First-principles data

formula	case	theory	remark	energy change on dopant segregation from the middle of the slab (negative if energetically preferred) [eV per N]
freestanding (101)-oriented tetragonal HfO$_{2}$ (P42/nmc) thin film with a thickness of 6 cation layers	indexed on a 3.6 × 3.6 × 5.2 Å cell, with 2 H2O taken up on each face, doped with 2 N for O and 1 O vacancy per 45 Å² cell, dopants in the outermost cation layer at the face with the lower vacuum level before doping	PBEsol on r2SCAN+rVV10 geometries	the same calculation in r2SCAN+rVV10 missed its lab check; the doped film is only metastable	-0.902